Compound, Space group, Case, Functional, Result
h-BN, P63/mmc, "C on B's site next to Mg on B's site, at the measured lattice, charge +1, C1 symmetry", hybrid DFT (HSE06), defect bond length d_C-N (shortest) 1.304 Å
monoclinic zirconia, -, "C–N defect pair (CO–NO), charge +1, at a 3-fold site of O, C1 symmetry", DFT (r2SCAN), d(C–N) at the defect 1.276 Å; net spin magnetic moment 0 μB